r²SCAN run on amorphous InGaZnO4 of low density (4.75 g/cm³), Zn atom (neighbours O at 1.84, 1.85 and 1.93 Å; nearest metal In at 2.95 Å; 3.83 Å from the defect) at interstitial H (charge +1; as a hydroxyl; nearest metals In at 2.6 Å, In at 2.6 Å, Zn at 3.7 Å, Zn at 3.7 Å and Zn at 3.8 Å) (remark: not checked against measurements; a learned potential made the glass; without the cell's charged background, about 0.2 eV higher per unit of positive charge; with the core hole its sign may differ) finished: Zn 1s binding energy shift without final-state effects, relative to the Zn average in the defect-free film = 0.81 eV, defect-induced initial-state shift in the Zn 1s binding energy of the same atom = 0.71 eV